Formula; Case; Theory; Remark; Product-state length of the new Hf-F bond [angstrom]
bare amorphous HfO2; "etch step *HfF2 + HF(g) → *HfF2-F + H (on 1 O), where F is shared with Hf (HF splitting its H-F bond; once the site has reacted with 2 HF), 1.19 nm² cell"; r2SCAN+rVV10; "one patch of a glass that a learned potential made; the reference surface relaxed to a lower form; the site starts with other ligands than the equation's"; 2.34